With r2SCAN meta-GGA, we obtain for Si8Ge3Sn5 (No. 1) a calculated largest energy gap near the Fermi level of 0.289 eV and a calculated energy of the lowest unoccupied state relative to the highest occupied state of 0.289 eV.